{"compound": "F-modified Si(100) (6.8 F atoms/nm² added to the clean p(2×2) buckled-dimer surface)", "system": "recoil ejection of F from the surface, fluorine at the very top of the slab, attached through 1 F–Si bond, recoiling perpendicularly outward, 0 K, 1.18 nm² cell", "method": "PBEsol on r2SCAN geometries", "remark": "the same calculation in r2SCAN missed its lab check on differences between elements' cohesive energies", "neutral F removal energy at frozen geometry [eV]": 6.09}
{"compound": "amorphous InGaZnO4 (a-InGaZnO4)", "system": "Zn atom (bonded to 4 O; 2.53 Å from the defect) at interstitial H (charge +1; as a hydroxyl; nearest metals Zn at 2.5 Å, In at 2.6 Å, Ga at 3.0 Å, In at 3.0 Å and In at 3.2 Å)", "method": "r2SCAN meta-GGA", "remark": "such values missed their lab check; a learned potential made the glass; includes a lasting rearrangement of the glass", "QCC C_Q for Zn-67 [MHz]": 26.6, "η_Q": 0.59}
{"compound": "CoSi2", "space_group": "Fm-3m, No. 225", "system": "freestanding [110]-oriented nanowire, 0.46 nm in diameter,, modeled as a periodic Co2Si3 cell of 5 atoms", "method": "r2SCAN meta-GGA", "remark": "magnetic here, unlike the bulk, perhaps spuriously", "average bond length change upon relaxation from the ideal cut [%]": -5.4, "largest center-to-center distance between atoms across the nanowire [Å]": 4.2}
{"compound": "wurtzite AlN alloyed with Lu at 8.33% of the cation sites", "system": "(0001) film, -2% biaxial strain, one Al44Lu4N48 SQS, lowest-barrier unconstrained switching path found, 48 f.u.", "method": "DFT-LDA", "remark": "not checked against measurements", "energy barrier to polarisation reversal, ΔE_b [meV per formula unit]": 86.6}
{"compound": "the gas-phase dissociative ionization e⁻ + TaCl(OEt) → Ta(OEt)⁺ + Cl + 2 e⁻", "method": "r2SCAN-D4//ωB97X-D3(BJ)", "remark": "not checked against measurements; a ground state's spin is unsure", "thermodynamic threshold energy at 0 K [eV]": 11.83}
{"compound": "gaseous SnCl2Br2⁻", "system": "doublet, anion of: dibromodichlorotin", "method": "ωB97X-D3(BJ)", "net Hirshfeld charge on the Sn atom [e]": 0.31, "Hirshfeld charge on each Cl atom [e]": -0.31, "Hirshfeld charge on each Br atom [e]": -0.35, "Sn Hirshfeld spin population": 0.36, "Hirshfeld spin on each Cl": 0.07, "Hirshfeld spin on each Br": 0.25}
{"compound": "potassium–niobium neutral-atom pair in isolation", "system": "for the lowest state found, signed by the polarity of the niobium end", "method": "scalar-relativistic r2SCAN", "dipole moment with the atoms 0.25 Å apart [D]": 1.94, "dipole moment with the atoms 0.3 Å apart [D]": 0.49, "dipole moment with the atoms 0.35 Å apart [D]": 0.42, "dipole moment with the atoms 0.4 Å apart [D]": 1.15, "dipole moment with the atoms 0.45 Å apart [D]": 0.78, "dipole moment with the atoms 0.5 Å apart [D]": 0.62}
{"compound": "amorphous SiO2 with 4.1 Si-CH3 per nm²", "system": "band of the C-H stretch of CH3 bonded to Si (one mode per cell), in-plane cell area of 1.5 nm²", "method": "rev-vdW-DF2", "remark": "not checked against measurements; one small patch, and a learned potential made the glass", "per-cell infrared absorption intensity for light polarized normal to the surface [km/mol]": 0.5}